Within PET-OMat-S (machine-learned potential), V2MoAu (P4/mmm) is found to have a lowest optical phonon at the zone centre (negative if imaginary) of 109.6 cm⁻¹.
Within PBEsol, AuCo2CuSn4 (P-3m1) is found to have a lowest optical phonon at the zone centre (negative if imaginary) of 69.77 cm⁻¹.
Within PBEsol, Ba3In2O4S2 (I4/mmm) is found to have a lowest optical phonon at the zone centre (negative if imaginary) of 44.99 cm⁻¹.
Within rVV10, HfPt2S2Se4 (C2/m) is found to have a lowest optical phonon at the zone centre (negative if imaginary) of -36.86 cm⁻¹.
Within PET-OMat-S+D3(BJ) (machine-learned potential), Be2P4SiSn (I-4) is found to have a lowest optical phonon at the zone centre (negative if imaginary) of 131.5 cm⁻¹.
Within PET-OMAD-S (machine-learned potential), AgAuGaSc (F-43m) is found to have a lowest optical phonon at the zone centre (negative if imaginary) of 85.00 cm⁻¹.
Ba2MgSeO6 (Fm-3m) was studied in PBEsol, where its lowest optical phonon at the zone centre (negative if imaginary) equals 134.6 cm⁻¹.
Li2Se2Sr (P-3m1) was studied in SG4, where its lowest optical phonon at the zone centre (negative if imaginary) equals 100.9 cm⁻¹, its mean electronic relative permittivity equals 5.016, its long-wavelength refractive index (mean over directions) equals 2.240 and its birefringence (extraordinary less ordinary index) equals -0.003.
Within PBEsol, CaCu8As4 (I4/m) is found to have a lowest optical phonon at the zone centre (negative if imaginary) of 63.11 cm⁻¹.
Within SevenNet-l3i5 (machine-learned potential), Ag5Cu3 (C2/m) is found to have a lowest optical phonon at the zone centre (negative if imaginary) of 40.31 cm⁻¹.
AlAs2Zr6 (P-62m) was studied in PBEsol, where its lowest optical phonon at the zone centre (negative if imaginary) equals 102.2 cm⁻¹.
Within PET-OMat-S (machine-learned potential), Co3NiRu2 (P3m1) is found to have a lowest optical phonon at the zone centre (negative if imaginary) of 79.75 cm⁻¹.
Hf2MgO5 (Cmcm) was studied in MACE-MPA-0 (machine-learned potential), where its lowest optical phonon at the zone centre (negative if imaginary) equals 61.39 cm⁻¹.
AsLaNRu (P4/nmm) was studied in PBEsol, where its lowest optical phonon at the zone centre (negative if imaginary) equals 84.26 cm⁻¹.
Within EAM (force field), Co2NiCu (P3m1) is found to have a lowest optical phonon at the zone centre (negative if imaginary) of 88.93 cm⁻¹.
Ag2CaSe4Te (Imma) was studied in PET-OMAD-S (machine-learned potential), where its lowest optical phonon at the zone centre (negative if imaginary) equals -25.63 cm⁻¹.
Br2Cl4Cs2Te (I4/mmm) was studied in PET-OMAD-S (machine-learned potential), where its lowest optical phonon at the zone centre (negative if imaginary) equals 27.16 cm⁻¹.
Au6Ba2Ge3 (P-62m) was studied in PET-OMAD-S (machine-learned potential), where its lowest optical phonon at the zone centre (negative if imaginary) equals 37.75 cm⁻¹.
CaIrLa2 (R-3m) was studied in PET-OMAD-S (machine-learned potential), where its lowest optical phonon at the zone centre (negative if imaginary) equals 44.52 cm⁻¹.
Ba2Sb4Sn2Sr (C2/m) was studied in PET-OMat-S (machine-learned potential), where its lowest optical phonon at the zone centre (negative if imaginary) equals 37.06 cm⁻¹.
Within PET-OMAD-S (machine-learned potential), Al3Ga2InP6 (C2) is found to have a lowest optical phonon at the zone centre (negative if imaginary) of 76.62 cm⁻¹.
CaCr2O8Sr (I-4m2) was studied in PET-MAD-S 1.6 (machine-learned potential), where its lowest optical phonon at the zone centre (negative if imaginary) equals 45.29 cm⁻¹.
Within MACE-MPA-0 (machine-learned potential), Cu2HgS4Si (I-42m) is found to have a lowest optical phonon at the zone centre (negative if imaginary) of 40.81 cm⁻¹.
LaRhSb2 (P4/nmm) was studied in MACE-MPA-0 (machine-learned potential), where its lowest optical phonon at the zone centre (negative if imaginary) equals -27.84 cm⁻¹.